Simulation summary

When the (114) facet of tetragonal Zn2InSe4 (No. 82) is calculated with r2SCAN+rVV10, the surface energy is 0.32 J/m2.

When the (110) facet of tetragonal ZrMn4Si2 (No. 136) is calculated with r2SCAN meta-GGA, the surface energy is 1.99 J/m2.

When the (101) facet of monoclinic FeCo4Ga (No. 12) is calculated with r2SCAN meta-GGA, the surface energy is 2.20 J/m2.

When the (101) facet of β-bismuth(III) arsenate is calculated with r2SCAN+rVV10, the surface energy is 0.76 J/m2.